{"compound": "copper yttrium aluminum oxide (Cu₃YAl₂O₆)", "space_group": "C2/m, #12", "method": "PBEsol+U", "remark": "doubtful: it includes the strain energy of another functional's geometry", "energy of mixing from CuAlO2 and CuYO2 in the R-3m structure [meV/atom]": 74.38}